DFT results

Task: estimate the rev-vdW-DF2 result for C2H5 adsorbed on Mo(110) precovered with 5.3 Br per nm² (1.12 nm² cell) (remark: the layer rearranges into a higher form than its reference, and a lower one may exist).
Answer: nearest surface Mo distance from adsorbate C 2.33 angstrom, nearest surface Mo distance from adsorbate H 2.02 angstrom, d_max(C-H) within the adsorbate 1.16 angstrom and C-C bond length of the adsorbed species 1.53 angstrom